sodium lanthanum titanium oxide NaLaTi₂O₆ (Fm3̄m)
functional: revTPSS
remark: doubtful: it includes the strain energy of another functional's geometry
E_form: -3.03 eV per atom

aluminum tantalum oxide AlTaO₄ (Pc)
functional: DFT-PBEsol
E_form: -3.01 eV per atom

Ti-Al compound TiAl₂ (Fm3̄m)
functional: DFT-PBE
E_form: 0.24 eV per atom

Au₂SiS₃ (Cc)
functional: PET-OMat-S (machine-learned potential)
E_form: -0.35 eV per atom

zirconium tungsten silicide ZrWSi (P6̄2m)
functional: TPSS
remark: doubtful: it includes the strain energy of another functional's geometry
E_form: -0.57 eV per atom

molybdenum rhenium selenide MoReSe₄ (P6̄m2)
functional: PBE+D3(BJ)
E_form: -0.38 eV per atom

gallium aluminum phosphide GaAl₆P₇ (R3m)
functional: DFT-PBE
E_form: -0.60 eV per atom

Hg₃Zn₃STe₅ (P3m1)
functional: DFT-r2SCAN
E_form: -0.34 eV per atom

tetragonal TlS (I4/mcm)
functional: WC
remark: doubtful: it includes the strain energy of another functional's geometry
E_form: -0.21 eV per atom
observed: formation enthalpy = -52.72 kJ/mol (298 K)

manganese cobalt telluride MnCoTe₂ (Pmma)
functional: AM05
remark: doubtful: it includes the strain energy of another functional's geometry
E_form: 0.12 eV per atom

KNiBO3 (P212121)
functional: PBE+U
E_form: -2.14 eV per atom

Mg₃Zn₄S₂Se₅ (R3m)
functional: AM05
E_form: -0.87 eV per atom